Calculated properties

## diamond(111), with one H on each top C atom, after adsorbing 1.1 HF per nm², 0.88 nm² cell
r2SCAN+rVV10 results
remark: a rebuilt layer, which a real surface needn't reach; this coverage is unstable against its neighbours, or a lower structure was missed
avg. Bader partial charge prior to modification, surface C binding 1 added F: 0.02 e
mean atoms-in-molecules (AIM) Bader charge after the modification for surface C having 1 added F in its coordination shell: 0.43 e
mean d(C–C) of intact back bonds, pre-modification, surface C receiving 1 added F: 1.532 Å
mean interatomic distance along intact C–C back bonds in the modified surface, for surface C binding 1 added F: 1.581 Å

## gas-phase conversion of SiF4 to SiCl3SiF3 via silylation by SiHCl3 with release of HF
ωB97X-D3(BJ) results
activation entropy at 298 K and 1 bar relative to the separated reactants on the singlet surface: -149.1 J/(mol K)
ZPE(TS) − ΣZPE(isolated reactants) for the singlet path: -6.1 kJ mol⁻¹